When the zinc interstitial (Zn$_{i}$) in Ge (at the measured lattice, charge +1, spin 1/2, about Td symmetry, nucleus: Ge with 4 Ge at 2.45 Å, 7.36 Å from the atom with the most spin, mean of 4 alike) is calculated with PBEsol on HSE06 geometries (remark: probably depends on the cell's size; the isotropic part lacks core polarization), the isotropic ⁷³Ge hyperfine coupling a is -2.31 MHz and the axial ⁷³Ge hyperfine coupling b (A∥ = a + 2b) is -0.03 MHz.